{"formula": "tetragonal calcium lanthanum selenide (CaLaSe2)", "sg": "I4_1/amd", "xc": "r2SCAN+rVV10", "resistivity times mean free path along worst axis [×10⁻¹⁶ Ω m²]": 31.4}
{"formula": "Cm4O3Br4", "sg": "Pmm2", "xc": "r2SCAN+rVV10", "electrons per atom (filled shells, Cm 6d)": 1.4, "band centre from the valence band top (filled shells, Cm 6d) [eV]": -4.80, "electrons per atom (filled shells, Cm 5f)": 7.1, "band centre from the valence band top (filled shells, Cm 5f) [eV]": -3.91, "electrons per atom (filled shells, O 2p)": 4.7, "band centre from the valence band top (filled shells, O 2p) [eV]": -5.67}
{"formula": "triclinic C24H16N2", "sg": "P-1", "xc": "r2SCAN+rVV10", "mean Bader charge (C) [e]": 0.06, "mean Bader charge (H) [e]": 0.07, "mean Bader charge (N) [e]": -1.30}
{"formula": "orthorhombic vanadium tungsten chromium boride (VW3Cr2B4)", "sg": "Amm2", "xc": "r²SCAN", "permittivity at 633 nm (ε1)": 0.38, "permittivity at 633 nm (ε2)": 20}
{"formula": "orthorhombic rubidium chromate", "sg": "Pnma", "xc": "r2SCAN + SOC", "valence spin splitting [meV]": 0.00, "valence spin splitting coefficient α [eV Å]": 0.00, "conduction spin splitting [meV]": 0.00, "conduction spin splitting coefficient α [eV Å]": 0.00}
{"formula": "CrVO3", "sg": "P1", "xc": "r2SCAN+U shifted to the HSE06 gap", "refractive index at long wavelengths": 2.34, "electronic permittivity": 5.48, "refractive index at 589 nm": 2.49, "birefringence at long wavelengths": 0.056, "birefringence at 589 nm": 0.108, "onset of direct absorption at 1 per μm [eV]": 2.53}
{"formula": "tetragonal CrGePO", "sg": "P4/nmm", "xc": "r²SCAN", "largest spin moment within a sphere [μB]": 2.93}
{"formula": "monoclinic intermetallic ScRuAl2", "sg": "P2_1/m", "xc": "r²SCAN", "quadrupole coupling size (Ru) [MHz]": 64.3, "highest NQR line (Ru) [MHz]": 18.8, "field gradient Vzz (Al) [×10²¹ V/m²]": -1.74, "field gradient's asymmetry (Al)": 0.92, "quadrupole coupling size (Al) [MHz]": 6.16, "highest NQR line (Al) [MHz]": 1.65}